Task: estimate the r2SCAN+rVV10 result for monoclinic WBa4N4Cl2 (P21/m).
Answer: calculated direct band gap 2.67 eV and calculated E_g^SOC 2.64 eV

Task: estimate the r²SCAN result for rhombohedral Al2C3N6 (R-3c).
Answer: static dielectric constant 9